First-principles data

Crystal, Space group, Case, Method, Remark, Average electron effective mass [m_e]
orthorhombic C₄H₁₀N₂O₄, Pccn, +1% biaxial strain in the (010) plane, r2SCAN+D3(BJ), -, 2.94
monoclinic C₅H₁₀N₂Se₂, C2/c, -, PBEsol, -, 2.61
trigonal Hf₂SSe₅Sn, P3m1, -, MGGAC, -, 0.48
hexagonal NaNbO₂, P6̄m2, -, MGGAC, -, 1.00
tetragonal O₆Pb₂ScTa, P4/mbm, -, r2SCAN, doubtful, 0.46
monoclinic Ga₄S₇Sn, Pc, +1% biaxial strain in the (001) plane, r2SCAN, -, 0.37
orthorhombic CuRhSe₄Sn, Imma, -, r2SCAN, -, 0.33
SnS2, P21/c, -, rev-vdW-DF2, -, 0.26
2H-LiSe₂Ta, -, -, PBEsol, -, 0.43
monoclinic BrCsI, C2/m, C2/m order with 100% unlike pairs, PBEsol, doubtful, 3.20
tetragonal B₇N₅P₂, I4̄m2, -, r2SCAN, -, 0.89
tetragonal AgAlGeO₄, I4̄, +1.2% biaxial strain in the (001) plane, SCAN, -, 0.49
tetragonal B₂CdO₄, I4/m, on the lattice of MgB2O4, r2SCAN, -, 0.55
monoclinic C₈H₆Te₂, P2₁/c, -, LDA, doubtful, 2.18
γ-MgH2, Pbcn, -, LDA, -, 0.51
Ba2La2Cu2Se3S3, Pm, "+4.5% biaxial strain in the (001) plane, other dimensions held", r2SCAN, -, 0.63